Computed values

Task: estimate the rev-vdW-DF2 result for Rh(EtCp)(cod) adsorbed on Rh(111) precovered with 5.7 CO per nm² (1.57 nm² cell, cod: 1,5-cyclooctadiene).
Answer: shortest C–Rh bond length between adsorbate and surface 2.21 Å, longest carbon-carbon bond length in the adsorbate 1.54 Å and maximum Rh-C bond length within the adsorbate 2.45 Å